Calculated properties

compound & symmetry & system & theory & remark & result \\
\hline
rock-salt LaSe & Fm-3m & r2SCAN structure & HSE06 + Boltzmann transport with a constant mean free path & not checked against measurements; without dispersion, so weakly bound layers or chains may lie too far apart & transverse orbital magnetoresistance Δρ/ρ (averaged over three axes, with field times mean free path at 100 T nm) 0.26 %; transverse orbital magnetoresistance Δρ/ρ (averaged over three axes, with field times mean free path at 1000 T nm) 5.5 %; longitudinal orbital magnetoresistance Δρ/ρ (averaged over three axes, with field times mean free path at 100 T nm) 0.20 %; longitudinal orbital magnetoresistance Δρ/ρ (averaged over three axes, with field times mean free path at 1000 T nm) 2.0 % \\
missing O atom near the interface of noncrystalline Al$_{2}$O$_{3}$ with the β-Ga$_{2}$O$_{3}$($\bar{2}$01) surface & - & 6.0 Å into the β-Ga2O3 from interface 2, at a site bonded to 4 Ga & HISS & one site in one model; the same calculation in HSE06 missed its lab check & effective correlation energy U (charge +1) -1.38 eV \\
amorphous HfO2 with 6.7 OH per nm² & - & reaction C2H5S* → C2H4 + S* + H* at a full inhibitor layer of ethanethiol (bound by EtSH + OH* → C2H5S* + H2O; 3.3 per nm²), 1.19 nm² cell & r²SCAN+rVV10 & one patch of a glass that a learned potential made; the reference surface relaxed to a lower form & H-O distance at the transition state (a bond that the reaction forms) 1.19 Å; S-C distance at the transition state (a bond that the reaction breaks) 2.46 Å; C-H distance at the transition state (a bond that the reaction breaks) 1.43 Å; lower bound on the transition state's imaginary frequency 1111 cm-1 \\
gas-phase dissociation Si(iPr)F2 → SiF2 + iPr & - & - & CCSD(T)//ωB97X-D3(BJ) & not checked against measurements & bond dissociation energy at 0 K 1.47 eV \\